{"compound": "In3MnY8", "space_group": "P6_3mc", "method": "r2SCAN meta-GGA", "mean Bader atomic volume of yttrium [Å^3]": 20.6, "mean Bader atomic volume of manganese [Å^3]": 40.5, "mean Bader atomic volume of indium [Å^3]": 44.4}
{"compound": "Pb3Tl2Br8", "space_group": "C2/m", "method": "r²SCAN+rVV10", "mean Bader atomic volume of thallium [Å^3]": 33.6, "mean Bader atomic volume of lead [Å^3]": 25.3, "mean Bader atomic volume of bromine [Å^3]": 41.0}
{"compound": "IrTe6I3", "space_group": "R-3c", "method": "r²SCAN+rVV10", "mean Bader atomic volume of iridium [Å^3]": 20.1, "mean Bader atomic volume of tellurium [Å^3]": 31.8, "mean Bader atomic volume of iodine [Å^3]": 44.6}
{"compound": "C15H11MnN12", "space_group": "P-1", "method": "r²SCAN+rVV10", "mean Bader atomic volume of manganese [Å^3]": 8.8, "mean Bader atomic volume of carbon [Å^3]": 10.1, "mean Bader atomic volume of nitrogen [Å^3]": 14.5, "mean Bader atomic volume of hydrogen [Å^3]": 6.2}
{"compound": "CeK2I4Br2", "space_group": "C2/m", "method": "r²SCAN+rVV10", "mean Bader atomic volume of potassium [Å^3]": 24.9, "mean Bader atomic volume of cerium [Å^3]": 19.5, "mean Bader atomic volume of iodine [Å^3]": 52.1, "mean Bader atomic volume of bromine [Å^3]": 41.9}
{"compound": "C34H42Si4", "space_group": "P-1", "method": "r²SCAN+rVV10", "mean Bader atomic volume of silicon [Å^3]": 4.4, "mean Bader atomic volume of carbon [Å^3]": 13.5, "mean Bader atomic volume of hydrogen [Å^3]": 7.3}
{"compound": "Ti3CPN", "space_group": "P-3m1", "method": "r2SCAN meta-GGA", "mean Bader atomic volume of titanium [Å^3]": 8.4, "mean Bader atomic volume of carbon [Å^3]": 13.0, "mean Bader atomic volume of phosphorus [Å^3]": 18.9, "mean Bader atomic volume of nitrogen [Å^3]": 11.8}
{"compound": "Ir5Fe2V", "space_group": "Fmm2", "method": "r2SCAN meta-GGA", "mean Bader atomic volume of vanadium [Å^3]": 8.7, "mean Bader atomic volume of iron [Å^3]": 9.6, "mean Bader atomic volume of iridium [Å^3]": 16.1}
{"compound": "Zn5Pd4Y2", "space_group": "Fmmm", "method": "r2SCAN meta-GGA", "mean Bader atomic volume of yttrium [Å^3]": 16.4, "mean Bader atomic volume of palladium [Å^3]": 21.0, "mean Bader atomic volume of zinc [Å^3]": 15.8}
{"compound": "LaS", "space_group": "P63/mmc", "method": "r²SCAN+rVV10", "mean Bader atomic volume of lanthanum [Å^3]": 24.3, "mean Bader atomic volume of sulfur [Å^3]": 26.9}
{"compound": "ZnPdTi", "space_group": "P-3m1", "method": "r2SCAN meta-GGA", "mean Bader atomic volume of titanium [Å^3]": 10.0, "mean Bader atomic volume of palladium [Å^3]": 20.7, "mean Bader atomic volume of zinc [Å^3]": 14.5}
{"compound": "Zn4SrSi3", "space_group": "P4/mmm", "method": "r2SCAN meta-GGA", "mean Bader atomic volume of strontium [Å^3]": 17.9, "mean Bader atomic volume of zinc [Å^3]": 15.7, "mean Bader atomic volume of silicon [Å^3]": 21.3}
{"compound": "ScZr4N", "space_group": "C2/c", "method": "r2SCAN meta-GGA", "mean Bader atomic volume of scandium [Å^3]": 14.9, "mean Bader atomic volume of zirconium [Å^3]": 23.7, "mean Bader atomic volume of nitrogen [Å^3]": 12.1}
{"compound": "Cr2P5O15", "space_group": "P2/c", "method": "r²SCAN+U", "mean Bader atomic volume of chromium [Å^3]": 9.0, "mean Bader atomic volume of phosphorus [Å^3]": 2.8, "mean Bader atomic volume of oxygen [Å^3]": 15.7}
{"compound": "AmAg3F7", "space_group": "Cm", "method": "r2SCAN meta-GGA", "mean Bader atomic volume of silver [Å^3]": 20.7, "mean Bader atomic volume of americium [Å^3]": 15.8, "mean Bader atomic volume of fluorine [Å^3]": 14.1}
{"compound": "RhSbTe", "space_group": "P2_13", "method": "r2SCAN meta-GGA", "mean Bader atomic volume of rhodium [Å^3]": 18.7, "mean Bader atomic volume of antimony [Å^3]": 22.7, "mean Bader atomic volume of tellurium [Å^3]": 25.6}
{"compound": "Ga2Ag6Mg3", "space_group": "C2/m", "method": "r2SCAN meta-GGA", "mean Bader atomic volume of magnesium [Å^3]": 6.6, "mean Bader atomic volume of silver [Å^3]": 23.1, "mean Bader atomic volume of gallium [Å^3]": 20.2}
{"compound": "AgTlSO4", "space_group": "P6_3", "method": "r2SCAN meta-GGA", "mean Bader atomic volume of thallium [Å^3]": 30.2, "mean Bader atomic volume of silver [Å^3]": 22.0, "mean Bader atomic volume of sulfur [Å^3]": 3.6, "mean Bader atomic volume of oxygen [Å^3]": 15.5}
{"compound": "InAgLaCa", "space_group": "F-43m", "method": "r2SCAN meta-GGA", "mean Bader atomic volume of calcium [Å^3]": 15.4, "mean Bader atomic volume of lanthanum [Å^3]": 25.8, "mean Bader atomic volume of silver [Å^3]": 32.8, "mean Bader atomic volume of indium [Å^3]": 39.1}
{"compound": "Mg3LaP3", "space_group": "R-3", "method": "r2SCAN meta-GGA", "mean Bader atomic volume of lanthanum [Å^3]": 22.2, "mean Bader atomic volume of magnesium [Å^3]": 6.7, "mean Bader atomic volume of phosphorus [Å^3]": 41.5}
{"compound": "Sn4MgAs5", "space_group": "P3m1", "method": "r²SCAN+rVV10", "mean Bader atomic volume of magnesium [Å^3]": 6.8, "mean Bader atomic volume of tin [Å^3]": 29.8, "mean Bader atomic volume of arsenic [Å^3]": 35.7}
{"compound": "Ra2CmSbO6", "space_group": "Fm-3m", "method": "r2SCAN meta-GGA", "mean Bader atomic volume of radium [Å^3]": 26.0, "mean atomic basin volume of curium from Bader analysis [Å^3]": 16.3, "mean Bader atomic volume of antimony [Å^3]": 9.0, "mean Bader atomic volume of oxygen [Å^3]": 14.0}
{"compound": "RuTi3O8", "space_group": "Immm", "method": "r2SCAN meta-GGA", "mean Bader atomic volume of titanium [Å^3]": 6.8, "mean Bader atomic volume of ruthenium [Å^3]": 10.7, "mean Bader atomic volume of oxygen [Å^3]": 11.8}
{"compound": "GaAuCu14", "space_group": "Amm2", "method": "r2SCAN meta-GGA", "mean Bader atomic volume of copper [Å^3]": 11.7, "mean Bader atomic volume of gold [Å^3]": 17.6, "mean Bader atomic volume of gallium [Å^3]": 12.2}
{"compound": "Sr3Ru2O7", "space_group": "Ccce", "method": "r2SCAN meta-GGA", "mean Bader atomic volume of strontium [Å^3]": 16.1, "mean Bader atomic volume of ruthenium [Å^3]": 10.3, "mean Bader atomic volume of oxygen [Å^3]": 12.6}
{"compound": "SnNiFeMn", "space_group": "F-43m", "method": "r2SCAN meta-GGA", "mean Bader atomic volume of manganese [Å^3]": 11.6, "mean Bader atomic volume of iron [Å^3]": 12.8, "mean Bader atomic volume of nickel [Å^3]": 13.3, "mean Bader atomic volume of tin [Å^3]": 17.1}
{"compound": "Rh2FeZr5", "space_group": "Pbam", "method": "r2SCAN meta-GGA", "mean Bader atomic volume of zirconium [Å^3]": 15.8, "mean Bader atomic volume of iron [Å^3]": 22.5, "mean Bader atomic volume of rhodium [Å^3]": 26.1}
{"compound": "Rb3SiPo3", "space_group": "C2/m", "method": "r²SCAN+rVV10", "mean Bader atomic volume of rubidium [Å^3]": 31.7, "mean Bader atomic volume of silicon [Å^3]": 19.7, "mean Bader atomic volume of polonium [Å^3]": 60.2}
{"compound": "Y3Ca2Te6", "space_group": "C2/m", "method": "r²SCAN+rVV10", "mean Bader atomic volume of calcium [Å^3]": 14.5, "mean Bader atomic volume of yttrium [Å^3]": 16.7, "mean Bader atomic volume of tellurium [Å^3]": 46.3}
{"compound": "CrInMnSe3", "space_group": "Cmcm", "method": "r2SCAN meta-GGA", "mean Bader atomic volume of manganese [Å^3]": 12.8, "mean Bader atomic volume of indium [Å^3]": 24.6, "mean Bader atomic volume of chromium [Å^3]": 11.3, "mean Bader atomic volume of selenium [Å^3]": 27.4}
{"compound": "Pt2Ni3La", "space_group": "Cmmm", "method": "r2SCAN meta-GGA", "mean Bader atomic volume of lanthanum [Å^3]": 19.4, "mean Bader atomic volume of nickel [Å^3]": 11.9, "mean Bader atomic volume of platinum [Å^3]": 20.0}
{"compound": "Cs3I2Cl", "space_group": "P-3m1", "method": "r²SCAN+rVV10", "mean Bader atomic volume of cesium [Å^3]": 41.5, "mean Bader atomic volume of iodine [Å^3]": 63.1, "mean Bader atomic volume of chlorine [Å^3]": 41.1}